Computed values

At the r2SCAN level, CuCaSb (space group P63/mmc) shows an average DOS within approximately ±0.4 eV of the Fermi level of 0.137 states/eV per atom.

At the PBEsol level, the (100) surface of Mo3Al8 (space group C2/m) (13.5 Å film) shows a WF of 4.1 eV.

According to PET-MAD-S 1.6 (machine-learned potential), Cu2Au3 (space group C2/m) has a bulk elastic modulus of 128 GPa.

At the WC level, a (110)-oriented surface of cubic indium(III) phosphide (space group F-43m) (18.7 Å film) (remark: doubtful: it includes the strain energy of another functional's geometry) shows a surface energy per unit area of 0.7 J m-2. Measurements on it find a surface energy of 0.86 J/m² (single crystal, (110) face, indentation bend fracture).

At the r²SCAN-L level, the neutral phosphorus self-interstitial in Rh2SrP2 (space group I4/mmm) (25-atom cell, from the pure elements) (remark: doubtful: it includes the strain energy of another functional's geometry) shows a formation enthalpy of 1.2 eV.

At the HSE06+D3 level, a free-standing 2D crystal of Sc2CF2 (space group R-3m) (2 layers) shows a computed bandgap of 1.9 eV.

According to PBEsol, a (100)-oriented surface of Zn5Au2Ir (space group I4/mmm) (10.0 Å film) has an average DOS within approximately ±0.2 eV of the Fermi level of 0.271 states/eV per atom.

According to r2SCAN, carbon at the boron position in Pd2B (space group Pnnm) (1 in 8) has a lattice parameter along the a axis of 4.649 Å, a b lattice parameter of 5.189 Å, a unit cell dimension c of 3.151 Å, an average distance from the dopant site to its 6 nearest neighbors of 2.091 Å and a lattice volume change on a per-atom basis of -0.122 %.

At the r2SCAN level, the neutral tellurium self-interstitial in LuCsTe2 (space group R-3m) (28-atom cell) shows a largest host-atom relaxation distance of 1.302 Å.

At the optB86b-vdW level, a (110)-oriented surface of WMgCa2N4 (space group Pmn21) (9.5 Å film) (remark: doubtful: it includes the strain energy of another functional's geometry) shows a surface energy per unit area of 1.0 J m-2.

According to r2SCAN, a (001)-oriented surface of MoW8Nb2 (space group C2/m) (6.8 Å film) has a mean NN distance of 2.638 Å, a slab thickness between the outermost nuclei of 5.766 Å and a separation of the closest pair of atoms of 2.580 Å.

According to r2SCAN, the (010) surface of Sc6Zn5Si (space group Cmmm) (21.0 Å film) has a surface energy per unit area of 1.5 J m-2.

At the HSE06 level, a (010)-oriented surface of ordered Sc0.5In0.5N (space group Pmc21) (6.1 Å film) shows a valence band maximum below the vacuum level of 5.8 eV.

According to r2SCAN, Ga5NAs4 (space group Imm2) has an average DOS within approximately ±0.4 eV of the Fermi level of 0.020 states/eV per atom.

According to HISS, the (110) surface of Ba2P (space group Fd-3m) (11.6 Å film) (remark: doubtful: it includes the strain energy of another functional's geometry) has a surface energy per unit area of 0.5 J m-2.

At the r2SCAN level, a neutral potassium vacancy in MnKF2Cl2 (space group C2/m) (24-atom cell) (remark: not the ground state) shows a mean outward displacement of first-shell atoms from the defect site of 0.045 Å and a largest host-atom relaxation distance of 0.226 Å.

According to PBEsol, CuCo3O (space group Pm-3m) has a volume of 10 Å³ per atom.

According to HSE06, Y4AsTe3 (space group I4/mmm) has an average DOS within approximately ±0.2 eV of the Fermi level of 0.364 states/eV per atom.

According to r2SCAN, Sn substituting for Fe in SrAcFeO4 (space group I4mm) (1 in 5) has a substitutional energy of 0.4 eV.

At the HSE06 level, a film, in (11-20) orientation, of AgBaSi (about 11 Å thick (on the ordered crystal's own axes), with Cu for the outermost Ag) shows an average DOS within approximately ±0.2 eV of the Fermi level of 0.601 states/eV per atom.

According to HISS, ordered Sr1.5Ca0.5YO3 (space group Cm) has a volume of 15 Å³ per atom.

At the PBEsol level, a (11-20)-oriented surface of LaSrAsS (space group R3m) (4.3 Å film) shows a computed min. direct gap of 1.566 eV.

According to HSE06, ilmenite nickel(II) titanate (space group R-3) (remark: not the ground state) has a computed largest energy gap near the Fermi level of 3.932 eV, a computed energy gap between occupied and unoccupied states of 3.932 eV and a largest atomic spin magnetic moment of 1.733 Bohr magnetons. Experiment gives it an ordered moment of 2.3 μB (for Ni, neutron diffraction).

According to r2SCAN, potassium at the molybdenum position (site 2 of 2) in delta-molybdenum mononitride (space group P63mc) (1 in 16) has a lattice parameter along the a axis of 5.838 Å, a unit cell dimension c of 5.627 Å, an average distance from the dopant site to its 6 nearest neighbors of 2.358 Å and a lattice volume change on a per-atom basis of 3.111 %.

At the optB88-vdW level, Bi6AuPd3Sb2 (space group R-3) shows an average DOS within approximately ±0.4 eV of the Fermi level of 0.434 states/eV per atom.

At the r²SCAN+SOC level, a (11-20)-oriented surface of LaKSSe (space group R3m) (8.6 Å film) (remark: doubtful: it includes the strain energy of another functional's geometry) shows a surface energy per unit area of 0.7 J m-2.

According to PBEsol+DMFT, a neutral Co vacancy in Mo2CoNi (space group P4/mmm) (32-atom cell) has a largest paramagnetic-state d-shell local moment at long times of 0.421 Bohr magnetons and an instantaneous d-shell moment (maximum over sites) of 1.769 Bohr magnetons.

At the HSE06 level, a (11-20)-oriented surface of ThBaSb2 (space group R-3m) (9.2 Å film) shows a computed min. direct gap of 0.876 eV.

According to BLYP, IrMo3 (space group Pm-3n) has an average DOS within approximately ±0.4 eV of the Fermi level of 1.160 states/eV per atom.

At the HSE12 level, a (11-20) film of BaNiF6 (about 11 Å thick, with Cl for the outermost F) (remark: doubtful: the run may have ended in a false, metastable or unconverged electronic or spin state) shows a net spin moment of 0.1 μB/atom.

According to OFR2, AlIn5As5Sb (space group P3m1) has a computed energy gap between occupied and unoccupied states of 0.000 eV.

According to r2SCAN, ordered AgCl0.5Br0.5 (space group I-42d) has a volume of 29 Å³ per atom.